## PbBi2ZrO6 (space group R3), R3 order with 80% unlike pairs
DFT (LDA) results
energy relative to the R3 order with 100% unlike pairs: 4.400 meV/atom

## rhombohedral ScLuY2O6 (space group R3), R3 order with 23% unlike pairs
DFT-PBE results
energy relative to the R3 order with 100% unlike pairs: 13.46 meV/atom